Q: What does PBEsol give for a pseudomorphic Cu film on Ni(100) (remark: the same calculation in r2SCAN+rVV10 missed its lab check on wetting)?
A: The formation energy per atom of monolayer 1 relative to the unstrained bulk metal (negative = wetting) is -0.26 eV, the formation energy per atom of monolayer 2 relative to the unstrained bulk metal is 0.01 eV, the change in surface energy on adding the first monolayer, relative to the bulk metal is -0.69 J m⁻², the Eb per atom at 1 ML vs. free atoms (positive = bound) is 4.33 eV and the energy of the substrate-capped first monolayer relative to the uncapped overlayer, per film atom is 0.42 eV.

Task: estimate the PBEsol result for pseudomorphic Cu on bare cubic TaN(100) (remark: the same calculation in r2SCAN+rVV10 missed its lab check on wetting; depends on the slab's thickness, as the crystal is unstable; a layer relaxed to another structure in this method; a soft, vacancy-free slab, unlike the real crystal; the slab's layers can slide, which moves energies by 0.2 eV).
Answer: formation energy per atom of monolayer 1 relative to the unstrained bulk metal (negative = wetting) 0.90 eV, change in surface energy on adding the first monolayer, relative to the bulk metal 1.49 J m⁻² and Eb per atom at 1 ML vs. free atoms (positive = bound) 3.18 eV

Task: estimate the RPBE result for a pseudomorphic Mo film on Fe(100) (remark: the same calculation in r2SCAN+rVV10 missed its lab check on wetting).
Answer: formation energy per atom of monolayer 1 relative to the unstrained bulk metal (negative = wetting) 0.49 eV, formation energy per atom of monolayer 2 relative to the unstrained bulk metal 0.40 eV, change in surface energy on adding the first monolayer, relative to the bulk metal 0.95 J m⁻², Eb per atom at 1 ML vs. free atoms (positive = bound) 5.16 eV and energy of the substrate-capped first monolayer relative to the uncapped overlayer, per film atom -0.02 eV

Task: estimate the PBEsol result for pseudomorphic Ti/TaC(100) with a clean substrate surface (remark: the same calculation in r2SCAN+rVV10 missed its lab check on wetting).
Answer: formation energy per atom of monolayer 1 relative to the unstrained bulk metal (negative = wetting) -0.03 eV, formation energy per atom of monolayer 2 relative to the unstrained bulk metal -0.22 eV, formation energy per atom of monolayer 3 relative to the unstrained bulk metal 0.12 eV, change in surface energy on adding the first monolayer, relative to the bulk metal -0.05 J m⁻² and Eb per atom at 1 ML vs. free atoms (positive = bound) 5.85 eV

Task: estimate the r2SCAN+rVV10 result for pseudomorphic Pd/ML-MoS2, where ML denotes a single layer of MoS2 (remark: this method missed its lab check on wetting; this method wrongly makes the bulk metal magnetic).
Answer: formation energy per atom of monolayer 1 relative to the unstrained bulk metal (negative = wetting) 1.29 eV, formation energy per atom of monolayer 2 relative to the unstrained bulk metal 0.46 eV, formation energy per atom of monolayer 3 relative to the unstrained bulk metal 0.22 eV and change in surface energy on adding the first monolayer, relative to the bulk metal 2.37 J m⁻²

Q: What does r2SCAN+rVV10 give for a pseudomorphic V film on Rh(100) (remark: this method missed its lab check on wetting)?
A: The formation energy per atom of monolayer 1 relative to the unstrained bulk metal (negative = wetting) is -0.34 eV, the formation energy per atom of monolayer 2 relative to the unstrained bulk metal is -0.06 eV, the formation energy per atom of monolayer 3 relative to the unstrained bulk metal is 0.31 eV, the change in surface energy on adding the first monolayer, relative to the bulk metal is -0.76 J m⁻², the Eb per atom at 1 ML vs. free atoms (positive = bound) is 5.25 eV and the energy of the substrate-capped first monolayer relative to the uncapped overlayer, per film atom is -1.00 eV.

Task: estimate the RPBE result for a pseudomorphic Os film on Pt(110) (remark: the same calculation in r2SCAN+rVV10 missed its lab check on wetting; includes a change of the substrate itself).
Answer: formation energy per atom of monolayer 1 relative to the unstrained bulk metal (negative = wetting) 1.21 eV, change in surface energy on adding the first monolayer, relative to the bulk metal 1.73 J m⁻², Eb per atom at 1 ML vs. free atoms (positive = bound) 6.38 eV and energy of the substrate-capped first monolayer relative to the uncapped overlayer, per film atom -0.64 eV

Task: estimate the PBEsol result for a pseudomorphic Ni film on Os(0001) (remark: the same calculation in r2SCAN+rVV10 missed its lab check on wetting).
Answer: formation energy per atom of monolayer 1 relative to the unstrained bulk metal (negative = wetting) -0.14 eV, formation energy per atom of monolayer 2 relative to the unstrained bulk metal 0.27 eV, formation energy per atom of monolayer 3 relative to the unstrained bulk metal 0.28 eV, change in surface energy on adding the first monolayer, relative to the bulk metal -0.35 J m⁻², Eb per atom at 1 ML vs. free atoms (positive = bound) 5.60 eV and energy of the substrate-capped first monolayer relative to the uncapped overlayer, per film atom 0.68 eV

Task: estimate the rev-vdW-DF2 result for a pseudomorphic W film on Mo(100) (remark: the same calculation in r2SCAN+rVV10 missed its lab check on wetting).
Answer: formation energy per atom of monolayer 1 relative to the unstrained bulk metal (negative = wetting) 0.38 eV, formation energy per atom of monolayer 2 relative to the unstrained bulk metal 0.06 eV, formation energy per atom of monolayer 3 relative to the unstrained bulk metal -0.02 eV, change in surface energy on adding the first monolayer, relative to the bulk metal 0.62 J m⁻², Eb per atom at 1 ML vs. free atoms (positive = bound) 8.35 eV and energy of the substrate-capped first monolayer relative to the uncapped overlayer, per film atom -0.42 eV

Q: What does RPBE give for pseudomorphic Mg on bare TiN(100) (remark: the same calculation in r2SCAN+rVV10 missed its lab check on wetting)?
A: The formation energy per atom of monolayer 1 relative to the unstrained bulk metal (negative = wetting) is 0.19 eV, the formation energy per atom of monolayer 2 relative to the unstrained bulk metal is 0.08 eV, the formation energy per atom of monolayer 3 relative to the unstrained bulk metal is 0.08 eV, the change in surface energy on adding the first monolayer, relative to the bulk metal is 0.33 J m⁻² and the Eb per atom at 1 ML vs. free atoms (positive = bound) is 1.15 eV.

Q: What does r2SCAN+rVV10 give for a pseudomorphic Ag film on Au(110) (remark: this method missed its lab check on wetting)?
A: The formation energy per atom of monolayer 1 relative to the unstrained bulk metal (negative = wetting) is -0.16 eV, the formation energy per atom of monolayer 2 relative to the unstrained bulk metal is 0.03 eV, the formation energy per atom of monolayer 3 relative to the unstrained bulk metal is -0.05 eV, the change in surface energy on adding the first monolayer, relative to the bulk metal is -0.22 J m⁻², the Eb per atom at 1 ML vs. free atoms (positive = bound) is 3.33 eV and the energy of the substrate-capped first monolayer relative to the uncapped overlayer, per film atom is -0.01 eV.

Q: What does RPBE give for a pseudomorphic Au film on Al(111) (remark: the same calculation in r2SCAN+rVV10 missed its lab check on wetting)?
A: The formation energy per atom of monolayer 1 relative to the unstrained bulk metal (negative = wetting) is -0.40 eV, the formation energy per atom of monolayer 2 relative to the unstrained bulk metal is -0.02 eV, the formation energy per atom of monolayer 3 relative to the unstrained bulk metal is 0.05 eV, the change in surface energy on adding the first monolayer, relative to the bulk metal is -0.89 J m⁻², the Eb per atom at 1 ML vs. free atoms (positive = bound) is 2.86 eV and the energy of the substrate-capped first monolayer relative to the uncapped overlayer, per film atom is 0.08 eV.

Task: estimate the rev-vdW-DF2 result for a pseudomorphic V film on Ru(0001) (remark: the same calculation in r2SCAN+rVV10 missed its lab check on wetting).
Answer: formation energy per atom of monolayer 1 relative to the unstrained bulk metal (negative = wetting) 0.07 eV, formation energy per atom of monolayer 2 relative to the unstrained bulk metal -0.15 eV, formation energy per atom of monolayer 3 relative to the unstrained bulk metal 0.08 eV and change in surface energy on adding the first monolayer, relative to the bulk metal 0.18 J m⁻²

Task: estimate the r2SCAN+rVV10 result for pseudomorphic Al on clean Ta-terminated θ-TaN(0001) (remark: this method missed its lab check on wetting; the slab's magnetism may be an artefact).
Answer: formation energy per atom of monolayer 1 relative to the unstrained bulk metal (negative = wetting) -1.04 eV, formation energy per atom of monolayer 2 relative to the unstrained bulk metal -0.12 eV, formation energy per atom of monolayer 3 relative to the unstrained bulk metal -0.02 eV, change in surface energy on adding the first monolayer, relative to the bulk metal -2.25 J m⁻² and Eb per atom at 1 ML vs. free atoms (positive = bound) 4.78 eV

Task: estimate the rev-vdW-DF2 result for pseudomorphic Ni/TiC(100) with a clean substrate surface (remark: the same calculation in r2SCAN+rVV10 missed its lab check on wetting).
Answer: formation energy per atom of monolayer 1 relative to the unstrained bulk metal (negative = wetting) 0.70 eV, formation energy per atom of monolayer 2 relative to the unstrained bulk metal 0.03 eV, formation energy per atom of monolayer 3 relative to the unstrained bulk metal -0.01 eV and change in surface energy on adding the first monolayer, relative to the bulk metal 1.20 J m⁻²

Task: estimate the rev-vdW-DF2 result for a pseudomorphic Rh film on Ni(100) (remark: the same calculation in r2SCAN+rVV10 missed its lab check on wetting).
Answer: formation energy per atom of monolayer 1 relative to the unstrained bulk metal (negative = wetting) 0.26 eV, formation energy per atom of monolayer 2 relative to the unstrained bulk metal 0.42 eV, formation energy per atom of monolayer 3 relative to the unstrained bulk metal 0.30 eV, change in surface energy on adding the first monolayer, relative to the bulk metal 0.69 J m⁻² and Eb per atom at 1 ML vs. free atoms (positive = bound) 5.85 eV

Q: What does PBEsol give for a pseudomorphic Ru film on Pd(111) (remark: the same calculation in r2SCAN+rVV10 missed its lab check on wetting)?
A: The formation energy per atom of monolayer 1 relative to the unstrained bulk metal (negative = wetting) is 0.89 eV, the formation energy per atom of monolayer 2 relative to the unstrained bulk metal is -0.26 eV, the formation energy per atom of monolayer 3 relative to the unstrained bulk metal is -0.03 eV, the change in surface energy on adding the first monolayer, relative to the bulk metal is 2.19 J m⁻², the Eb per atom at 1 ML vs. free atoms (positive = bound) is 6.88 eV and the energy of the substrate-capped first monolayer relative to the uncapped overlayer, per film atom is -0.58 eV.

Q: What does r2SCAN+rVV10 give for a pseudomorphic Nb film on Au(100) (remark: this method missed its lab check on wetting)?
A: The formation energy per atom of monolayer 1 relative to the unstrained bulk metal (negative = wetting) is 0.81 eV, the formation energy per atom of monolayer 2 relative to the unstrained bulk metal is -0.31 eV, the formation energy per atom of monolayer 3 relative to the unstrained bulk metal is 0.29 eV, the change in surface energy on adding the first monolayer, relative to the bulk metal is 1.55 J m⁻², the Eb per atom at 1 ML vs. free atoms (positive = bound) is 5.95 eV and the energy of the substrate-capped first monolayer relative to the uncapped overlayer, per film atom is -1.22 eV.

Q: What does PBEsol give for pseudomorphic Nb on bare TiN(111), ending in Ti (remark: the same calculation in r2SCAN+rVV10 missed its lab check on wetting; the slab's magnetism may be an artefact)?
A: The formation energy per atom of monolayer 1 relative to the unstrained bulk metal (negative = wetting) is 0.24 eV, the formation energy per atom of monolayer 2 relative to the unstrained bulk metal is 0.02 eV, the formation energy per atom of monolayer 3 relative to the unstrained bulk metal is 0.09 eV and the change in surface energy on adding the first monolayer, relative to the bulk metal is 0.50 J m⁻².

Q: What does RPBE give for pseudomorphic Zn on Ir(100) (remark: the same calculation in r2SCAN+rVV10 missed its lab check on wetting)?
A: The formation energy per atom of monolayer 1 relative to the unstrained bulk metal (negative = wetting) is -0.99 eV, the formation energy per atom of monolayer 2 relative to the unstrained bulk metal is 0.01 eV, the formation energy per atom of monolayer 3 relative to the unstrained bulk metal is 0.01 eV, the change in surface energy on adding the first monolayer, relative to the bulk metal is -2.09 J m⁻², the Eb per atom at 1 ML vs. free atoms (positive = bound) is 1.73 eV and the energy of the substrate-capped first monolayer relative to the uncapped overlayer, per film atom is 0.96 eV.

Task: estimate the rev-vdW-DF2 result for pseudomorphic Cu on Ti(0001) (remark: the same calculation in r2SCAN+rVV10 missed its lab check on wetting; the slab's magnetism may be an artefact).
Answer: formation energy per atom of monolayer 1 relative to the unstrained bulk metal (negative = wetting) -0.24 eV, formation energy per atom of monolayer 2 relative to the unstrained bulk metal 0.31 eV, formation energy per atom of monolayer 3 relative to the unstrained bulk metal 0.26 eV, change in surface energy on adding the first monolayer, relative to the bulk metal -0.52 J m⁻², Eb per atom at 1 ML vs. free atoms (positive = bound) 3.84 eV and energy of the substrate-capped first monolayer relative to the uncapped overlayer, per film atom 0.58 eV

Task: estimate the PBEsol result for pseudomorphic Pt/MgO(100) with a clean substrate surface (remark: the same calculation in r2SCAN+rVV10 missed its lab check on wetting).
Answer: formation energy per atom of monolayer 1 relative to the unstrained bulk metal (negative = wetting) 2.26 eV, formation energy per atom of monolayer 2 relative to the unstrained bulk metal -0.05 eV, formation energy per atom of monolayer 3 relative to the unstrained bulk metal 0.06 eV and change in surface energy on adding the first monolayer, relative to the bulk metal 4.11 J m⁻²

Task: estimate the r2SCAN+rVV10 result for pseudomorphic Au/ML-WS2, where ML denotes a single layer of WS2 (remark: this method missed its lab check on wetting).
Answer: formation energy per atom of monolayer 1 relative to the unstrained bulk metal (negative = wetting) 1.22 eV, formation energy per atom of monolayer 2 relative to the unstrained bulk metal 0.15 eV, formation energy per atom of monolayer 3 relative to the unstrained bulk metal -0.05 eV, change in surface energy on adding the first monolayer, relative to the bulk metal 2.25 J m⁻² and Eb per atom at 1 ML vs. free atoms (positive = bound) 2.59 eV

Q: What does PBEsol give for a pseudomorphic Ni film on V(110) (remark: the same calculation in r2SCAN+rVV10 missed its lab check on wetting)?
A: The formation energy per atom of monolayer 1 relative to the unstrained bulk metal (negative = wetting) is -0.43 eV, the formation energy per atom of monolayer 2 relative to the unstrained bulk metal is 0.35 eV, the formation energy per atom of monolayer 3 relative to the unstrained bulk metal is 0.19 eV, the change in surface energy on adding the first monolayer, relative to the bulk metal is -1.12 J m⁻², the Eb per atom at 1 ML vs. free atoms (positive = bound) is 5.89 eV and the energy of the substrate-capped first monolayer relative to the uncapped overlayer, per film atom is 0.43 eV.